Computed values

| crystal | system | method | remark | quadrupole coupling C_Q of ¹⁷O [MHz] |
|---|---|---|---|---|
| a-InGaZnO4 at a low density of 5.24 g/cm³ | O atom (bonded to 2 In, 1 Ga and 1 Zn at 2.05 to 2.18 Å), defect-free quenched configuration #6 | LAK on r2SCAN geometries | such values missed their lab check; a learned potential made the glass | -1.94 |